Calculated properties

revPBE run on SrCuOS [Pmmm] finished: V/N = 19.1 Å³/atom
GW (G₀W₀@PBE) run on TlI [Cmcm] finished: calculated direct band gap = 3.030 eV [experiment: band gap = 2.79 eV]
MACE-MPA-0 (machine-learned potential) run on Sn3Zn2O5 (tin zinc oxide) [#166] finished: V/N = 14.0 Å³/atom
mBJ run on LuAlSi2O7 [C2/c], on the lattice of LuScSi2O7 finished: calculated energy gap = 5.80 eV
DFT (PBE) run on K2PdF4 [I4/mmm], -3% biaxial strain in the (001) plane, other dimensions held finished: density of states N(E) averaged over approximately EF ± 0.2 eV = 0.254 states/eV per atom, strain energy = 11.92 meV per atom, ⟨σ∥⟩ (tension positive) = -3.342 GPa
DFT (PBEsol) run on MgMnTe2 (magnesium manganese telluride) [#8], under uniaxial strain of +2.25% in the [001] direction finished: V/N = 31.6 Å³/atom
DFT (PBE) run on YFe2NiGa6 intermetallic [#59] finished: V/N = 16.0 Å³/atom
SCAN run on Ga3AlAs4 (gallium aluminum arsenide) [#6], +3% [001]/[100] shear strain finished: conduction-band effective mass = 0.05 m_0
rev-vdW-DF2 run on h-BN [P63/mmc], +1% biaxial strain in the (0001) plane finished: a-axis lattice constant = 2.535 Å, c-axis lattice parameter = 6.559 Å, density ρ = 2.258 g/cm³, mean nearest-neighbour (NN) spacing = 1.464 Å, shortest B–neighbor distance in the first coordination shell = 1.464 Å, longest B bond length in the first coordination shell = 1.464 Å [experiment: unstrained BN (hexagonal, P63/mmc): density = 2.27 g/cm³ (ceramic, sintered); unstrained BN (hexagonal, graphite-like, P63/mmc): a = 2.504, c = 6.674 Å]
DFT (PBE) run on RuCuAl intermetallic [#216] finished: C11 = 133.7 GPa, C12 = 121.6 GPa, C44 = -2.08 GPa
MACE-MPA-0 (machine-learned potential) run on SnPbSi6 [R3m] finished: V/N = 24.3 Å³/atom
MACE-MPA-0+D3(BJ) (machine-learned potential) run on PbBi2TiO6 (lead bismuth titanium oxide) [#146] finished: lowest Γ-point phonon frequency excluding acoustic modes (imaginary reported as negative) = 69.51 cm^-1
r2SCAN meta-GGA run on FeCoPtNi intermetallic [#25] finished: density of states N(E) averaged over approximately EF ± 0.2 eV = 0.817 states/eV per atom, mean Fermi velocity ⟨vF⟩ = 3.203 10⁵ m/s, spin polarization around the Fermi energy = -63.95 %, maximum site-projected spin moment = 3.031 Bohr magnetons
CHGNet 0.3.0 (machine-learned potential) run on hexagonal molybdenum phosphide, +2.25% [1-100]/[11-20] shear strain finished: lowest Γ-point phonon frequency excluding acoustic modes (imaginary reported as negative) = 255.5 cm^-1
PW91 run on LiPd2Sb (lithium palladium antimonide) [#225] finished: density of states N(E) averaged over approximately EF ± 0.2 eV = 0.419 states/eV per atom, mean Fermi velocity ⟨vF⟩ = 7.748 10⁵ m/s
PET-OMat-S (machine-learned potential) run on Cd3S2Te [P3m1] finished: formation energy from the elements = -0.54 eV atom⁻¹
r2SCAN meta-GGA run on Ga3P2As [#164], lattice fixed to that of In3P2As finished: calculated energy gap = 0.00 eV
PBE+U run on Mn4CdO8 (manganese cadmium oxide) [#166] finished: magnetic moment per atom = 1.08 μB/atom
DFT (PBE) run on FeLa2BiO6 (iron lanthanum bismuth oxide) [#148], under uniaxial strain of -1.6% in the [1-100] direction finished: maximum site-projected spin moment = 4.123 Bohr magnetons
PET-OMAD-S (machine-learned potential) run on PtAgCu2 intermetallic [#166], under uniaxial strain of -1.6% in the [0001] direction finished: V/N = 13.7 Å³/atom
PBE+D3(BJ) run on MoW3S4Se4 [#156], under uniaxial strain of -2.4% in the [1-100] direction finished: a-axis lattice constant = 3.160 Å, c-axis lattice parameter = 25.00 Å, density ρ = 8.263 g/cm³, mean nearest-neighbour (NN) spacing = 2.442 Å, shortest W–neighbor distance in the first coordination shell = 2.394 Å, longest W bond length in the first coordination shell = 2.532 Å
r2SCAN+rVV10+SOC run on TlAsF6 [R-3] finished: V/N = 14.4 Å³/atom
DFT (PBEsol) run on FeSi (iron monosilicide) [#198], lattice fixed to that of RuSi finished: magnetic moment per atom = 0.51 μB/atom [experiment: unstrained FeSi (phase not stated): saturation moment per atom = 0.1 μB (5 K, disordered alloy, per Fe atom, magnetisation measurements)]
rVV10 run on PbZnO2 (lead zinc oxide) [#11] finished: V/N = 17.2 Å³/atom
DFT (PBEsol) run on alpha-CsReO4 [I41/amd] (remark: without LO-TO splitting) finished: highest Γ-point phonon frequency = 977 cm^-1
DFT (PBE) run on Zn2SSe [R3m] (remark: doubtful: it includes the strain energy of another functional's geometry) finished: formation energy from the elements = -0.74 eV atom⁻¹
DFT-LDA run on PbBaN2C2S2Cl2 [#6], under uniaxial strain of -0.8% in the [010] direction (remark: doubtful) finished: hole effective mass (harmonic mean over directions) = 0.933 m_0
DFT (PBEsol) run on Ta3VO10 (tantalum vanadium oxide) [#81] (remark: doubtful) finished: hole effective mass (harmonic mean over directions) = 1.641 m_0
SevenNet-0+D3(BJ) (machine-learned potential) run on Ga4TeSeS2 [#156] finished: isotropic shear modulus μ (Hill approximation) = 11.68 GPa, E_VRH = 30.05 GPa, C11 = 56.15 GPa, C12 = 22.10 GPa, C13 = 10.82 GPa, C33 = 28.35 GPa
MACE-MPA-0 (machine-learned potential) run on Ir2Si (iridium silicide) [#194], external pressure of 10 GPa finished: V/N = 13.4 Å³/atom
PET-OMat-S+D3(BJ) (machine-learned potential) run on Li2SnWO6 (lithium tin tungsten oxide) [#146] finished: isotropic shear modulus μ (Hill approximation) = 83.95 GPa, E_VRH = 208.6 GPa, C11 = 239.7 GPa, C12 = 55.89 GPa, C13 = 94.32 GPa, C33 = 250.0 GPa
revTPSS run on Co3Fe intermetallic [#166] finished: density of states N(E) averaged over approximately EF ± 0.2 eV = 0.899 states/eV per atom, mean Fermi velocity ⟨vF⟩ = 3.466 10⁵ m/s, spin polarization around the Fermi energy = -62.74 %, maximum site-projected spin moment = 2.374 Bohr magnetons